Computed values

We ran r2SCAN meta-GGA on Cu2 La5 Ni5 (C2/m, no. 12) and found that its electrons per atom (filled shells, La 5d) is 2.4, its band centre from the Fermi level (filled shells, La 5d) is -2.15 eV, its electrons per atom (filled shells, La 4f) is 0.2, its band centre from the Fermi level (filled shells, La 4f) is -1.60 eV, its electrons per atom (filled shells, Ni 3d) is 8.9 and its band centre from the Fermi level (filled shells, Ni 3d) is -1.73 eV. When Sc2MnSnC (P4/mmm) is calculated with r2SCAN meta-GGA, the electrons per atom (filled shells, Sn 5p) is 3.4, the band centre from the Fermi level (filled shells, Sn 5p) is -2.75 eV, the electrons per atom (filled shells, C 2p) is 3.6 and the band centre from the Fermi level (filled shells, C 2p) is -3.24 eV. We ran r²SCAN+rVV10 on C21H13CdNO4 (P-1) and found that its electrons per atom (filled shells, N 2p) is 3.6, its band centre from the valence band top (filled shells, N 2p) is -4.30 eV, its electrons per atom (filled shells, H 1s) is 0.7, its band centre from the valence band top (filled shells, H 1s) is -5.74 eV, its electrons per atom (filled shells, Cd 4d) is 10 and its band centre from the valence band top (filled shells, Cd 4d) is -6.43 eV. We ran r2SCAN meta-GGA on P1 Pd6 Sr2 (C2/m, no. 12) and found that its electrons per atom (filled shells, Pd 4d) is 9.4, its band centre from the Fermi level (filled shells, Pd 4d) is -2.90 eV, its electrons per atom (filled shells, P 3p) is 3.6 and its band centre from the Fermi level (filled shells, P 3p) is -4.89 eV. We ran r2SCAN meta-GGA on La3Ga2Sn3 (Cmcm) and found that its electrons per atom (filled shells, La 5d) is 2.2, its band centre from the Fermi level (filled shells, La 5d) is -2.06 eV, its electrons per atom (filled shells, La 4f) is 0.1, its band centre from the Fermi level (filled shells, La 4f) is -1.36 eV, its electrons per atom (filled shells, Ga 4s) is 1.2 and its band centre from the Fermi level (filled shells, Ga 4s) is -5.80 eV. When Rb2CoPt2S4 (C2/m) is calculated with r²SCAN+rVV10, the electrons per atom (filled shells, S 3p) is 4.7 and the band centre from the valence band top (filled shells, S 3p) is -4.15 eV. When Ta2ZnAl3 (P63/mmc) is calculated with r2SCAN meta-GGA, the electrons per atom (filled shells, Ta 5d) is 4.3, the band centre from the Fermi level (filled shells, Ta 5d) is -2.41 eV, the electrons per atom (filled shells, Zn 3d) is 9.9, the band centre from the Fermi level (filled shells, Zn 3d) is -8.55 eV, the electrons per atom (filled shells, Al 3p) is 2.5 and the band centre from the Fermi level (filled shells, Al 3p) is -4.62 eV. When F5 Ni1 Sr1 (P2_12_12_1, no. 19) is calculated with r²SCAN+U, the electrons per atom (filled shells, Ni 3d) is 7.9, the band centre from the valence band top (filled shells, Ni 3d) is -3.33 eV, the electrons per atom (filled shells, F 2p) is 5.7 and the band centre from the valence band top (filled shells, F 2p) is -2.83 eV. When CdZn7Se8 (F-43m) is calculated with r2SCAN meta-GGA, the electrons per atom (filled shells, Cd 4d) is 10, the band centre from the valence band top (filled shells, Cd 4d) is -7.92 eV, the electrons per atom (filled shells, Zn 3d) is 10, the band centre from the valence band top (filled shells, Zn 3d) is -6.40 eV, the electrons per atom (filled shells, Se 4p) is 5.2 and the band centre from the valence band top (filled shells, Se 4p) is -2.42 eV. When tinaksite (K2NaCa2TiSi7O19(OH)) is calculated with r2SCAN meta-GGA, the electrons per atom (filled shells, K 3p) is 6.0, the band centre from the valence band top (filled shells, K 3p) is -11.46 eV, the electrons per atom (filled shells, Ti 3d) is 1.9, the band centre from the valence band top (filled shells, Ti 3d) is -2.59 eV, the electrons per atom (filled shells, H 1s) is 0.3 and the band centre from the valence band top (filled shells, H 1s) is -6.72 eV. We ran r2SCAN meta-GGA on ordered Hf0.5Zr0.5As0.5P0.5 (P6_3mc, no. 186) and found that its electrons per atom (filled shells, Hf 5d) is 3.1, its electrons per atom (filled shells, Zr 4d) is 3.1, its band centre from the Fermi level (filled shells, Zr 4d) is -3.13 eV, its electrons per atom (filled shells, As 4s) is 1.5, its band centre from the Fermi level (filled shells, As 4s) is -11.46 eV and its electrons per atom (filled shells, As 4p) is 3.8. When Fe4 Ga1 Ir5 (P4/mmm, no. 123) is calculated with r2SCAN meta-GGA, the electrons per atom (filled shells, Fe 3d) is 6.4, the band centre from the Fermi level (filled shells, Fe 3d) is -4.30 eV, the electrons per atom (filled shells, Ir 5d) is 8.1, the band centre from the Fermi level (filled shells, Ir 5d) is -3.81 eV, the electrons per atom (filled shells, Ga 4s) is 1.0 and the band centre from the Fermi level (filled shells, Ga 4s) is -8.73 eV.